We ran DFT (r2SCAN) on a neutral zirconium vacancy defect (Vac_Zr) (site 2 of 4) in HfZr₄TiN₆ (hafnium zirconium titanium nitride) [P3m1] (36-atom supercell, referenced to the pure elements) and found that its formation enthalpy is 2.9 eV.

We ran SCAN+rVV10 on a neutral tellurium-on-lead antisite (Te_Pb) (site 7 of 7) in Pb₇S₅SeTe [Imm2] (28-atom supercell, referenced to the pure elements) (remark: doubtful: it includes the strain energy of another functional's geometry) and found that its formation enthalpy is 2.1 eV.

When a neutral niobium vacancy defect (Vac_Nb) (site 3 of 3) in intermetallic Nb₅Ir₇ [Pmm2] (24-atom supercell, Ir-rich conditions) is calculated with DFT-PBEsol, the formation enthalpy is 2.2 eV.

When a neutral B-on-As antisite in Ga2AlBAs4 [P-42m] (64-atom cell, from the pure elements) is calculated with rev-vdW-DF2 (remark: doubtful: it includes the strain energy of another functional's geometry), the formation enthalpy is 2.0 eV.

We ran BEEF-vdW on a neutral copper vacancy defect (Vac_Cu) in intermetallic Ti₂WCu [P4/mmm] (32-atom supercell, referenced to the pure elements) (remark: doubtful: it includes the strain energy of another functional's geometry) and found that its formation enthalpy is 1.5 eV.

When a neutral zirconium vacancy defect (Vac_Zr) in intermetallic ZrNi₅Al₄ [P4/mmm] (40-atom supercell, referenced to the pure elements) is calculated with DFT (r2SCAN), the formation enthalpy is 2.4 eV.

When a neutral zinc self-interstitial (Znᵢ) in intermetallic LaIr₃Zn₂ [P6/mmm] (36-atom supercell, referenced to the pure elements) is calculated with DFT-PBEsol, the formation enthalpy is -0.3 eV.

When a neutral oxygen self-interstitial (Oᵢ) in K₄Ta₃NbO₁₂ (potassium tantalum niobium oxide) [Im3̄m] (40-atom supercell, referenced to the pure elements) is calculated with r²SCAN+D3(BJ) (remark: doubtful: it includes the strain energy of another functional's geometry), the formation enthalpy is 1.9 eV.

We ran hybrid DFT (HSE06) on a neutral lead-on-cadmium antisite (Pb_Cd) (next to 6 Te) in Cd₂Pb₆SeTe₇ [Pm] (32-atom supercell, referenced to the pure elements) (remark: doubtful: it includes the strain energy of another functional's geometry) and found that its formation enthalpy is -0.1 eV.

We ran r²SCAN+SOC on a neutral silicon vacancy defect (Vac_Si) in SrIr₂Si₂ (strontium iridium silicide) [I4/mmm] (45-atom supercell, referenced to the pure elements) (remark: doubtful: it includes the strain energy of another functional's geometry) and found that its formation enthalpy is 3.4 eV.

When a neutral gallium vacancy defect (Vac_Ga) (site 6 of 6) in AlAs₆Ga₆P [R3m] (42-atom supercell, referenced to the pure elements) is calculated with SevenNet-0 (machine-learned potential), the formation enthalpy is 2.2 eV.

When a neutral barium self-interstitial (Baᵢ) in intermetallic Ba₂Sr₆Au [Fm3̄m] (36-atom supercell, referenced to the pure elements) is calculated with DFT (r2SCAN), the formation enthalpy is 1.7 eV.

We ran DFT (LDA) on a neutral titanium-on-iridium antisite (Ti_Ir) in TiIrSi (titanium iridium silicide) [Pnma] (24-atom supercell, referenced to the pure elements) (remark: doubtful: it includes the strain energy of another functional's geometry) and found that its formation enthalpy is 1.4 eV.

When a neutral Ir-on-Zr antisite (14-fold site) in ZrIr [P21/m] (32-atom cell, Ir-rich) is calculated with DFT (r2SCAN), the formation enthalpy is 0.7 eV.

When a neutral nickel vacancy defect (Vac_Ni) (4-fold site) in AgNi₅Te₈ (silver nickel telluride) [I4̄m2] (28-atom supercell, referenced to the pure elements) is calculated with DFT-PBEsol, the formation enthalpy is 0.3 eV.

We ran r²SCAN+SOC on a neutral zirconium-on-tungsten antisite (Zr_W) in ZrWO₄ (zirconium tungsten oxide) [I4₁/amd] (24-atom supercell, referenced to the pure elements) (remark: doubtful: it includes the strain energy of another functional's geometry) and found that its formation enthalpy is -6.4 eV.

We ran SevenNet-l3i5+D3(BJ) (machine-learned potential) on a neutral sulfur-on-bromine antisite (S_Br) in a sheet of Br₂S₂Zr (30-atom supercell, referenced to the pure elements) and found that its formation enthalpy is 1.2 eV.

When a neutral aluminum-on-indium antisite (Al_In) (site 1 of 2) in ordered In₀.₆Al₀.₄Sb [Cm] (30-atom supercell, referenced to the pure elements) is calculated with SevenNet-0 (machine-learned potential), the formation enthalpy is -0.1 eV.

We ran revTPSS on a neutral Pt interstitial in MgSc2Pt2 [P4/mbm] (30-atom cell, from the pure elements) (remark: doubtful: it includes the strain energy of another functional's geometry) and found that its formation enthalpy is 0.1 eV.

We ran DFT (r2SCAN) on a neutral Ni vacancy in LiScNiSi [F-43m] (32-atom cell, from the pure elements) and found that its formation enthalpy is 2.0 eV.

When a neutral zirconium-on-zinc antisite (Zr_Zn) in intermetallic Zr₄ZnGa [P4/mcc] (24-atom supercell, referenced to the pure elements) is calculated with TM (remark: doubtful: it includes the strain energy of another functional's geometry), the formation enthalpy is 1.0 eV.

When a neutral aluminum vacancy defect (Vac_Al) (site 2 of 2) in BeAl₂Te₄ (beryllium aluminum telluride) [I4̄] (35-atom supercell, referenced to the pure elements) is calculated with DFT-PBEsol, the formation enthalpy is 2.4 eV.

We ran DFT (LDA) on a neutral fluorine vacancy defect (Vac_F) (site 3 of 4) in F₁₃KSb₄ [I4̄] (36-atom supercell, referenced to the pure elements) (remark: doubtful: it includes the strain energy of another functional's geometry) and found that its formation enthalpy is 4.7 eV.

We ran MACE-MPA-0 (machine-learned potential) on a neutral aluminum-on-niobium antisite (Al_Nb) in intermetallic Nb₂NiAl₃ [P6₃/mmc] (36-atom supercell, referenced to the pure elements) and found that its formation enthalpy is 1.2 eV.

When a neutral nitrogen-on-aluminum antisite (N_Al) (site 2 of 3) in Al₆N₅P [P31m] (36-atom supercell, referenced to the pure elements) is calculated with DFT (r2SCAN), the formation enthalpy is 10.1 eV.

We ran hybrid DFT (HSE06) on a neutral oxygen vacancy defect (Vac_O) (site 8 of 8) in ordered Mg₀.₁₂₅Zn₀.₈₇₅O [Cm] (32-atom supercell, referenced to the pure elements) (remark: doubtful: it includes the strain energy of another functional's geometry) and found that its formation enthalpy is 4.1 eV.

We ran DFT (LDA) on a neutral boron vacancy defect (Vac_B) in AlBBaF₂O₃ [P6₃/m] (48-atom supercell, referenced to the pure elements) (remark: doubtful: it includes the strain energy of another functional's geometry) and found that its formation enthalpy is 12.1 eV.

When a neutral Al-on-Ru antisite (14-fold site) in Ru3PtAl4 [R-3m] (32-atom cell, from the pure elements) is calculated with DFT (r2SCAN), the formation enthalpy is 0.8 eV.

When a neutral Sn vacancy (site 3 of 3) in Sn3Ge7Si6 [Cm] (32-atom cell, from the pure elements) is calculated with optB88-vdW (remark: doubtful: it includes the strain energy of another functional's geometry), the formation enthalpy is 0.6 eV.

We ran PET-OMat-S (machine-learned potential) on a neutral zinc self-interstitial (Znᵢ) in Cd₃SSe₄Zn₂ [Cm] (30-atom supercell, referenced to the pure elements) and found that its formation enthalpy is 1.9 eV.

We ran DFT (r2SCAN) on a neutral aluminum-on-phosphorus antisite (Al_P) in AlFNaO₄P [C2/c] (48-atom supercell, referenced to the pure elements) and found that its formation enthalpy is 4.7 eV.

When a neutral cobalt vacancy defect (Vac_Co) (next to 11 Co and 1 Ta) in intermetallic TaCo₈ [I4/mmm] (27-atom supercell, Ta-rich conditions) is calculated with PET-OMat-S (machine-learned potential), the formation enthalpy is 1.7 eV.